First-principles data

r2SCAN on HSE06 geometries predicts that a substitutional Ag impurity at the In site (Ag_In) in cubic In2O3 (charge +1, spin 1/2, on the In site with 6 O at a mean 2.18 Å, about Ci symmetry, nucleus: In with 6 O at 2.12 to 2.26 Å, 3.37 Å from the atom with the most spin, mean of 2 alike) (remark: the isotropic part lacks core polarization) has an indium-115 isotropic HFC constant of -50.1 MHz and an anisotropic ¹¹⁵In hyperfine interaction constant b (A∥ = a + 2b) of 0.78 MHz.